First-principles data

Compound & Space group & System & Functional & Remark & Result \\
\hline
CoRuSi4 & R-3m & - & MS2 & - & density of states within about 0.2 eV of the Fermi level 0.341 states/eV per atom \\
AlSi2Y2 & Immm & ε_[010] = +4.5%, uniaxial & DFT (r2SCAN) & - & density of states within about 0.2 eV of the Fermi level 0.458 states/eV per atom; energy relative to the unstrained cell 10.86 meV/atom; uniaxial stress, positive in tension 4.426 GPa \\
N2PbSe2W & P4mm & - & PBE+D3(BJ) & - & density of states within about 0.2 eV of the Fermi level 0.330 states/eV per atom \\
ordered Ta0.5Nb0.5N & P-6m2 & - & DFT (PBEsol) & doubtful & density of states within about 0.2 eV of the Fermi level 0.080 states/eV per atom \\
CrB-type strontium monosilicide & - & +2.4% biaxial (100) strain at constant perpendicular cell length & LDA (VWN) & - & density of states within about 0.2 eV of the Fermi level 0.394 states/eV per atom \\
MnNiS6Sb2 & C2 & - & r2SCAN+rVV10 & - & density of states within about 0.2 eV of the Fermi level 0.296 states/eV per atom; spin polarisation near the Fermi level 31.93 %; largest spin moment on one atom 3.001 μB \\
Cu4Zn & P-6m2 & strained +5.4% in shear between [0001] and [11-20] & vdW-DF-cx & - & density of states within about 0.2 eV of the Fermi level 0.293 states/eV per atom \\
niobium phosphide & Fm-3m & - & DFT (LDA) & - & density of states within about 0.2 eV of the Fermi level 0.760 states/eV per atom; mean Fermi velocity 6.585 10⁵ m/s \\
GeHgSe2 & P-6m2 & - & rVV10 & - & density of states within about 0.2 eV of the Fermi level 0.333 states/eV per atom \\
InMnF4 & P-43m & - & LDA+U & not the ground state & density of states within about 0.2 eV of the Fermi level 0.307 states/eV per atom; spin polarisation near the Fermi level -45.20 %; largest spin moment on one atom 4.425 μB \\
NiO3Sb & R-3c & - & revPBE & - & density of states within about 0.2 eV of the Fermi level 0.498 states/eV per atom \\
Ga2Li & Fm-3m & - & DFT (PBE) & - & density of states within about 0.2 eV of the Fermi level 0.390 states/eV per atom; mean Fermi velocity 11.61 10⁵ m/s; shear modulus (Hill average) 6.15 GPa; Young's modulus (Hill average) 17.44 GPa; elastic constant C11 41.99 GPa; elastic constant C12 31.72 GPa \\
titanium monosilicide & Cmmm & - & DFT (PBE) & - & density of states within about 0.2 eV of the Fermi level 0.547 states/eV per atom \\
MoNbScV & Pm & ε_[100] = +0.75%, uniaxial & vdW-DF-cx & - & density of states within about 0.2 eV of the Fermi level 1.280 states/eV per atom; mean Fermi velocity 2.826 10⁵ m/s \\
Ge2Ni2Pd3SiV & Pm & - & DFT (PBEsol) & - & density of states within about 0.2 eV of the Fermi level 0.666 states/eV per atom; spin polarisation near the Fermi level -17.91 %; largest spin moment on one atom 1.000 μB \\
AlLa6Mg & P4/mmm & ε_[001] = +2%, uniaxial & DFT (PBE) & - & density of states within about 0.2 eV of the Fermi level 1.203 states/eV per atom \\
MoN2Ti & P-6m2 & - & TPSS & - & density of states within about 0.2 eV of the Fermi level 0.310 states/eV per atom; mean Fermi velocity 2.185 10⁵ m/s \\
Cd7Sn & P4/mmm & strained +4.5% in shear between [001] and [100] & SCAN & - & density of states within about 0.2 eV of the Fermi level 0.342 states/eV per atom \\
I2OTeV2 & Pmm2 & - & DFT (PBEsol) & - & density of states within about 0.2 eV of the Fermi level 0.924 states/eV per atom \\
CMoW & P3m1 & ε_[1-100] = -3%, uniaxial & WC & - & density of states within about 0.2 eV of the Fermi level 0.486 states/eV per atom; mean Fermi velocity 6.481 10⁵ m/s; energy relative to the unstrained cell 15.42 meV/atom; uniaxial stress, positive in tension -12.66 GPa \\
Ge2MoSi2Ti3 & Pmm2 & - & WC & - & density of states within about 0.2 eV of the Fermi level 0.535 states/eV per atom \\
HfSe2Te2W & - & two-dimensional (2D) nanosheet & DFT (PBEsol) & - & density of states within about 0.2 eV of the Fermi level 0.568 states/eV per atom \\
BiHf6Sb & P-6m2 & - & DFT (LDA) & doubtful: the average over energy may be far from the value at the Fermi level itself, and can even change the other way & density of states within about 0.2 eV of the Fermi level 1.218 states/eV per atom \\
AgGaSSe & - & two-dimensional (2D) nanosheet & PW91 & - & density of states within about 0.2 eV of the Fermi level 0.688 states/eV per atom \\
ditungsten nitride & P-31m & lattice fixed to that of Nb2N & DFT (PBEsol) & - & density of states within about 0.2 eV of the Fermi level 0.581 states/eV per atom \\
AgLaNi & P-62m & - & DFT (PBE) & - & density of states within about 0.2 eV of the Fermi level 0.574 states/eV per atom \\
ScTaVZr & Pmm2 & +2.25% (001) biaxial strain & DFT (PBEsol) & - & density of states within about 0.2 eV of the Fermi level 1.186 states/eV per atom; mean Fermi velocity 2.955 10⁵ m/s; energy relative to the unstrained cell 10.88 meV/atom; mean in-plane stress, positive in tension 4.011 GPa \\
Zr2Ag & I4/mmm & at 1.5 GPa & DFT (PBEsol) & - & density of states within about 0.2 eV of the Fermi level 0.647 states/eV per atom; mean Fermi velocity 4.248 10⁵ m/s \\
RuNiCu2Al4 & Pmmm & - & DFT (PBEsol) & - & density of states within about 0.2 eV of the Fermi level 0.350 states/eV per atom \\
IrMoO5 & Amm2 & +3.6% (001) biaxial strain & DFT (r2SCAN) & - & density of states within about 0.2 eV of the Fermi level 0.303 states/eV per atom; mean in-plane stress, positive in tension 16.86 GPa \\
palladium diarsenide & I4/mmm & +1.2% (001) biaxial strain & PBE+D3(BJ) & - & density of states within about 0.2 eV of the Fermi level 0.408 states/eV per atom; mean Fermi velocity 7.978 10⁵ m/s; energy relative to the unstrained cell 2.015 meV/atom; mean in-plane stress, positive in tension 1.558 GPa \\
HfNPPb & - & two-dimensional (2D) nanosheet & DFT (PBE) & - & density of states within about 0.2 eV of the Fermi level 0.324 states/eV per atom \\